First-principles data

Crystal & Space group & Case & Theory & Remark & Result \\
\hline
InGaZnO$_4$ (amorphous, quench rate = 3 K/ps) & - & O atom (bonded to 1 In and 2 Ga at 1.84 to 2.16 Å), defect-free, melt-quenched sample 6 & HSE06 on r2SCAN geometries & such values missed their lab check; a learned potential made the glass & C_Q (e²qQ/h) of ¹⁷O 6.06 MHz \\
bare Pt(111) facet & - & reaction Si2H6 → SiH3* + SiH3* (dissociative adsorption), 1.07 nm² surface cell & r2SCAN+rVV10 & its electronic state is in doubt; other bonds change too & zero-point energy correction to the reaction energy from the separated reactants to the product -0.14 eV \\
In-Ga-Zn oxide (amorphous, 1:4:1 metal atomic ratio) & - & Ga atom (bonded to 4 O; 3.80 Å from the defect) at an O vacancy holding one H (charge +1; as H on metal; the missing O was bonded to 2 Ga and 1 Zn; nearest metals Zn at 1.6 Å, Ga at 1.7 Å, Ga at 3.1 Å, Ga at 3.1 Å and Ga at 3.3 Å) & HSE06 on r2SCAN geometries & such values missed their lab check; a learned potential made the glass & ⁷¹Ga C_Q 24.3 MHz \\
a free-standing (11-20) film of 10 cation layers cut from α (corundum, R-3c) Ga2O3 & - & indexed on a 5.0 × 5.0 × 13.4 Å cell, bare & r2SCAN+rVV10 & the same calculation in HSE06 missed its lab check; the k-mesh can miss a band edge & ionization energy from the bulk VBM averaged over both surfaces 8.32 eV \\
TaN & P$\bar{6}$m2 & solute Na atoms, element-rich limits at μ$_i$ = μ$_i$(pure element) or where a vacancy formation energy reaches zero, other compounds neglected & r²SCAN & this method missed its lab check; a structure wasn't relaxed in its final electronic state; this route is in doubt & activation energy for Ta-vacancy-mediated diffusion at equilibrium under Ta-rich conditions, referenced to the most stable site 6.02 eV; equilibrium E$_a$ for Ta-vacancy-assisted diffusion from the ground-state site, N-rich 3.37 eV \\
AlN & P6$_3$mc & P_N at an a-type edge threading dislocation, Burgers vector 1/3⟨11-20⟩, line along [0001], glide plane (1-100), core structure: 4 ring, one defect per 10.0 Å of line & r²SCAN & - & d$_{NN}$(P) at the dislocation core, q = 0 2.36 Å; Löwdin charge on P at the dislocation core in charge state 0 -0.43 e; distance of the lowest-energy site from the dislocation core centre, charge state 0 0.5 Å; percentage excess in Voronoi volume, in the pristine core, at its preferred site in charge state 0 16.3 % \\
bare (100)-oriented copper surface & - & ordered monolayer of the amine C6H7N (R-NH2 → RNH2*, R = phenyl) & r2SCAN+rVV10 on rev-vdW-DF2 geometries & this kind of calculation missed its lab check; at one density or more, not every molecule is bonded to the surface & packing density with the lowest energy per molecule among 3.94, 4.51 and 5.26 3.94 molecules/nm² \\
rutile MgF$_2$ & P4$_2$/mnm & interstitial Ru & r²SCAN & - & ruthenium Bader net charge at a total defect charge of -2 -1.31 e \\
hydroxylated m-HfO$_2$($\bar{1}$11) (2.3 terminal OH and 2.3 μ-OH per nm²) & - & band of the torsion of OH bonded to Hf (mixed with the motion of the slab's own bonds; one mode per cell) at the reacting site before the step O-H* + RuCp2 → O-Ru(C5H5)* + CpH, cell area 1.3 nm² & PBEsol & not checked against measurements; less sure, as it couples to atoms that were held & per-cell infrared absorption intensity for light polarized normal to the surface 24 km/mol \\
N vacancy with added O near the interface of Si$_3$N$_4$ on the polar faces of Al$_{0.25}$Ga$_{0.75}$N & - & 1.2 Å into amorphous Si$_3$N$_4$ from interface 1 (metal-polar Al$_{0.25}$Ga$_{0.75}$N(0001)/Si$_3$N$_4$) & HSE06 & one site in one model; not checked against measurements & energy gain on capture of a free O atom (positive if bound) without change of the charge state +1 8.70 eV; binding energy relative to an isolated O atom (positive if bound) with the Fermi level at the valence band maximum of Al$_{0.25}$Ga$_{0.75}$N 6.63 eV; E$_{bind}$(O) (isolated-atom reference, exothermic positive, E$_F$ at midgap of Al$_{0.25}$Ga$_{0.75}$N) 8.70 eV; oxygen binding energy referenced to the isolated atom in the n-type limit (Fermi energy at the CBM of Al$_{0.25}$Ga$_{0.75}$N, positive if favorable) 7.33 eV \\
In-Ga-Zn oxide (amorphous, 2:1:2 metal atomic ratio) & - & In atom (bonded to 5 O at 2.04 to 2.22 Å), defect-free, melt-quenched sample 5 & r²SCAN & such values missed their lab check, which had only other elements; a learned potential made the glass & indium-115 quadrupolar coupling C_Q 110 MHz; quadrupolar asymmetry 0.29 \\
individual In atom on the (100) surface of Ir & - & - & r2SCAN+rVV10 & - & nearest-neighbour distance to Ir at the preferred adsorption site 2.74 Å; height above the topmost atom of the clean surface at the most stable adsorption site 1.96 Å; Bader charge q in the most favorable site 0.61 e; absolute value of the Hirshfeld-projected spin moment on the adatom, most stable site 0.00 μB \\
HfO2 on Si(001) & - & Si vacancy (charge -1; spin moment 1 μB; 4.6 Å into the Si from the interface; nearest its centre are Si at 0.8 Å, Si at 2.1 Å and Si at 2.2 Å) in a stack & PBEsol on HSE06 geometries & atoms' shifts narrowly missed their lab check; one small model of the interface; atoms move off their sites & defect-induced initial-state Si 2p core-level shift for one atom 0.8 Å from the defect center 0.61 eV; defect-induced initial-state Si 2p core-level shift for one atom 2.1 Å from the defect center -0.15 eV; defect-induced initial-state Si 2p core-level shift for one atom 2.2 Å from the defect center -0.35 eV; defect-induced initial-state Si 2p core-level shift for one atom 2.3 Å from the defect center -0.29 eV; defect-induced initial-state Si 2p core-level shift for one atom 3.3 Å from the defect center 0.10 eV; defect-induced initial-state Si 2p core-level shift for one atom 3.4 Å from the defect center -0.39 eV \\
one Y atom on free-standing monolayer 1H-MoSe2 with O in place of one Se of the upper face & - & where it lands from above & r2SCAN+rVV10 & this method missed its lab check & out-of-plane position relative to the sheet centre plane 2.79 Å \\
reaction 10 Ti(CH3)Cl3(g) + Si2Cl6(g) + 5 H2(g) → TiSi2(s) + 9 TiCl4(g) + 10 CH4(g) & - & - & CCSD(T) with measured sublimation enthalpies and rev-vdW-DF2's formation energy of the solid & - & enthalpy of reaction at 298 K -9.69 eV \\
amorphous In-Zn-O with In:Zn = 1:5 & - & O atom (bonded to 4 Zn at 1.92 to 2.04 Å) (the higher in coupling of 2 such), defect-free, melt-quenched sample 3 & r²SCAN & such values missed their lab check; a learned potential made the glass; the sign means little, as η is near 1 & C_Q (e²qQ/h) of ¹⁷O 1.16 MHz; quadrupolar asymmetry 0.99 \\